At the PBE0 level, Zn2ZrTiO6 (#146) shows a calculated Eg of 5.17 eV.
At the HSEsol level, Cu3In2ScO6 (#164) shows a calculated Eg of 1.84 eV.
At the PBEsol level, MoPt2 (#71) (under biaxial strain of +2.4% in the (001) plane) shows a calculated Eg of 0.00 eV.
At the LDA level, In4TeSe2S (#42) (under biaxial strain of -4.5% in the (001) plane) shows a calculated Eg of 0.00 eV.
At the vdW-DF-cx level, ZnGeO2 (Cmc21) shows a calculated Eg of 1.20 eV.
According to LDA, Ca3BN3 (#123) (+2.25% strain along [100], no Poisson relaxation) has a calculated Eg of 0.45 eV.
At the r2SCAN+D3(BJ) level, Bi4P (#139) shows a calculated Eg of 0.00 eV.
According to HSE06, Mg2GeZnO4 (#38) (fixed Mg2CdZnO4 cell) has a calculated Eg of 2.17 eV.
According to PBE, MgSnO2 (#166) (fixed MgZnO2 cell) has a calculated Eg of 0.00 eV.
According to MS2, Al2AsSb (#160) has a calculated Eg of 0.96 eV.
According to PBEsol, an ultrathin sheet of SnNb2S6 has a calculated Eg of 0.00 eV.
At the PBEsol level, Zn2InAl3O8 (#166) shows a calculated Eg of 2.74 eV.
At the HSE06@PBE level, PbHgS2 (#160) (under an applied pressure of 1.5 GPa) shows a calculated Eg of 0.91 eV.
According to r2SCAN, HfSnO4 (#65) (uniaxial [100] strain of +1.2%) has a calculated Eg of 2.99 eV.
According to r2SCAN, AlB2-type HoB2 (under biaxial strain of -2% in the (0001) plane) has a calculated Eg of 0.00 eV.
According to r2SCAN+rVV10, Pb2CuTeO6 (#87) (under biaxial strain of +1% in the (001) plane) has a calculated Eg of 0.83 eV.